Calculated properties

PbS<sub>3</sub>Sr<sub>2</sub> [P-3m1] by PET-MAD-S 1.6 (machine-learned potential) => C<sub>44</sub> 43.02 GPa, ν<sub>H</sub> 0.241, polycrystalline longitudinal elastic wave velocity v<sub>l</sub> 4.494 km/s, S-wave velocity of the polycrystalline material 2.625 km/s, elastic-constant Debye temperature T<sub>D</sub> 287.4 K
LaNaOS [P4/nmm] by SevenNet-l3i5 (machine-learned potential) => C<sub>44</sub> 21.67 GPa, ν<sub>H</sub> 0.297, polycrystalline longitudinal elastic wave velocity v<sub>l</sub> 4.855 km/s, S-wave velocity of the polycrystalline material 2.608 km/s, elastic-constant Debye temperature T<sub>D</sub> 319.3 K
Y4MoAl3 [I4/mmm] by PET-OMat-S (machine-learned potential) => C<sub>44</sub> 54.26 GPa, ν<sub>H</sub> 0.296, polycrystalline longitudinal elastic wave velocity v<sub>l</sub> 4.787 km/s, S-wave velocity of the polycrystalline material 2.578 km/s, elastic-constant Debye temperature T<sub>D</sub> 300.6 K
Cd2Mg3SSe4 [R3m] by MACE-MPA-0 (machine-learned potential) => C<sub>44</sub> 14.21 GPa, ν<sub>H</sub> 0.340, polycrystalline longitudinal elastic wave velocity v<sub>l</sub> 4.163 km/s, S-wave velocity of the polycrystalline material 2.048 km/s, elastic-constant Debye temperature T<sub>D</sub> 226.6 K